First-principles data

polar orthorhombic (Pca21) HfO2 with La on 12.5% of the cation sites, Ti on 6.25% of the cation sites and compensating vacancies on 3.12% of the O sites, stress-free, one quasi-random Hf26La4Ti2O62 cell, lowest unconstrained path found for polarization reversal in 32 formula units
functional: HSE06 on r²SCAN+rVV10 geometries
remark: the polar phase is strongly distorted
theoretical bandgap energy (at the transition state): 4.66 eV

thermal ALD of Mo3Si on Si-terminated Mo3Si(110) from Mo(N(CH3)2)4, then Si2Cl6, then H2, doses: 10 Pa for 2 s then 100 Pa for 10 s then 100 Pa for 10 s, with 5 s purges
functional: a mean-field microkinetic model on RPBE//rev-vdW-DF2 (worse than guessing on published processes)
remark: this model missed its lab check; growth from the precursor alone may be false; the model has no sink for the precursor's carbon, so any that stays limits growth; saturation is unsure, as dense layers rebuild the surface; no growth of Mo3Si; that may be false, as this functional puts deposition too far uphill
net growth per cycle (GPC) of Mo at 100 °C: 0.00 atoms/nm²
net growth per cycle (GPC) of Si at 100 °C: 0.00 atoms/nm²
net growth per cycle (GPC) of Mo at 200 °C: 0.00 atoms/nm²
net growth per cycle (GPC) of Si at 200 °C: 0.00 atoms/nm²
net growth per cycle (GPC) of Mo at 300 °C: 0.00 atoms/nm²
net growth per cycle (GPC) of Si at 300 °C: 0.00 atoms/nm²